DFT-r2SCAN predicts that F_O in low-density a-InGaZnO4 (4.75 g/cm³) (O site originally coordinated by two Ga at 1.83 and 1.85 Å and one Zn at 1.90 Å) (remark: a learned potential made the glass; not checked against measurements; one site in one model) has a Fermi level, counted upwards from the conduction band minimum, at which the ion takes two electrons and parts into a neutral O vacancy and a distant ion (charge +1) of 0.64 eV.